DFT results

monoclinic Sn₂Si₃ (Cm) ((001) in-plane biaxial strain of +2%) was studied in DFT-PBEsol, where its longest Sn–X distance (X = first-shell neighbor) equals 2.835 angstrom and its ε⊥ (normal to the (001) plane) equals -1.604 %. orthorhombic SnZr₂HfO₈ (Amm2) was studied in DFT-PBE, where its longest Sn–X distance (X = first-shell neighbor) equals 2.087 angstrom.